| Crystal | Symmetry | Case | Functional | Result |
|---|---|---|---|---|
| TaWS4 | P-6m2 | +1% biaxial strain in the (0001) plane, other dimensions held | optB88-vdW | electronic density of states near the Fermi level (within about 0.2 eV) 0.409 states/eV per atom; E_strained − E_unstrained 3.193 meV atom⁻¹; average in-plane stress (σxx + σyy)/2 (tensile > 0) 2.656 GPa |
| ScTiO₃ | R3m | - | AM05 | electronic density of states near the Fermi level (within about 0.2 eV) 0.466 states/eV per atom |